- hexagonal VWN₂ (vanadium tungsten nitride) (P6̄m2): DFT-LDA (remark: doubtful: it includes the strain energy of another functional's geometry) formation energy -1.35 eV atom⁻¹